First-principles data

cubic Y2O3 in Ia-3, F on O's site next to Zr on Y's site, charge +1, spin 1/2, on the Y site with 6 O at a mean 2.28 Å, about C1 symmetry, nucleus: Zr with 5 O at 2.06 to 2.25 Å, part of the defect and with the most spin by HSE06 (remark: hardly checked against measurements for such a metal; much of the isotropic part may be the PAW potential's error; the isotropic part is numerically unsure by about 3 MHz; the orbital term is left out, and may be large; the isotropic part lacks core polarization) => A(⁹¹Zr) principal value (smallest in magnitude) -186 MHz, zirconium-91 principal hyperfine coupling (intermediate in magnitude) -195 MHz, ⁹¹Zr hyperfine interaction tensor eigenvalue of greatest magnitude -215 MHz
monoclinic zirconium oxide in P2₁/c, No. 14, silicon replacing zirconium next to silicon replacing zirconium (Si_Zr–Si_Zr), charge -1, spin 1/2, about C1 symmetry, nucleus: Zr with 7 O at 2.08 to 2.46 Å, with the most spin by HSE06 (remark: hardly checked against measurements for such a metal; this charge is never the stable one; much of the isotropic part may be the PAW potential's error; the isotropic part is numerically unsure by about 3 MHz; the orbital term is left out, and may be large; the isotropic part lacks core polarization) => A(⁹¹Zr) principal value (smallest in magnitude) 33.6 MHz, zirconium-91 principal hyperfine coupling (intermediate in magnitude) 57.8 MHz, ⁹¹Zr hyperfine interaction tensor eigenvalue of greatest magnitude 73.2 MHz